* NbNiSi (F-43m): r2SCAN meta-GGA cell volume per atom 15.0 A^3/atom
* Mo2SSe2Te (P3m1), +1.6% biaxial strain in the (0001) plane, other dimensions held: PBE+D3(BJ) frequency of the lowest Γ-point optical mode (negative values denote imaginary frequencies) 30.13 1/cm
* rock-salt calcium sulfide, ε_biax = -1.5% in the (001) plane: optB88-vdW (remark: doubtful) effective mass of electrons 0.42 m_0
* V3C2F (P-4m2): r2SCAN meta-GGA near-Fermi-level density of states (DOS, window half-width ≈ 0.2 eV) 0.556 states/eV per atom, near-E_F spin polarization 6.43 %, largest atomic spin magnetic moment 1.267 Bohr magnetons
* ZnGeCl6, nanosheet, at the lattice parameters of ZnGeBr6: DFT (PBE) average nearest-neighbour interatomic distance 2.390 Å, thickness between the outermost atoms 2.684 Å, mean Cl-site bond distance (CN = 2) 2.467 Å
* Li2NaAs (Fm-3m): PET-OMAD-S+D3(BJ) (machine-learned potential) compression modulus 40 GPa
* AuZn3B (P6/mmm), under 6 GPa: DFT-LDA near-Fermi-level density of states (DOS, window half-width ≈ 0.2 eV) 0.177 states/eV per atom
* FePtNi6 (P4/mmm), +1.5% biaxial strain in the (001) plane: DFT (PBEsol) near-Fermi-level density of states (DOS, window half-width ≈ 0.2 eV) 1.273 states/eV per atom, near-E_F spin polarization -61.81 %, largest atomic spin magnetic moment 2.804 Bohr magnetons, energy relative to the unstrained structure 3.975 meV atom⁻¹, mean in-plane normal stress in the tension-positive convention 3.785 GPa
* Ti (titanium) (Fm-3m): EAM (force field) arithmetic mean of the Voigt and Reuss shear moduli 34.02 GPa, isotropic Young's modulus in the Voigt–Reuss–Hill (VRH) scheme 91.52 GPa, single-crystal elastic constant C11 119.9 GPa, single-crystal elastic constant C12 87.78 GPa, single-crystal elastic constant C44 56.02 GPa, max. Γ phonon freq. (computed cell) 283.6 1/cm [expt.: Ti (P63/mmc): shear modulus 44.8 GPa (99.0% Ti); Ti (hcp, P63/mmc): Young's modulus 110 GPa]
* TiNbSe4 (P-4m2): MACE-MPA-0 (machine-learned potential) ΔE_f -0.58 eV atom⁻¹
* MnFe6Pt2Pd (P4mm), +0.5% uniaxial strain along [001]: SevenNet-l3i5 (machine-learned potential) (remark: doubtful: it relaxed to a cell whose proportions differ from the given one's by over 8%) energy relative to the unstrained structure 0.089 meV atom⁻¹, longitudinal stress in uniaxial tension (+) or compression (−) 0.333 GPa
* GaBNP (Cm): DFT (PBEsol) density ρ 4.339 g/cm^3, average nearest-neighbour interatomic distance 1.793 Å, a-axis lattice constant 12.38 Å, unit-cell edge length b 3.095 Å, unit-cell parameter c 5.085 Å, lattice angle β of the conventional cell 99.56 °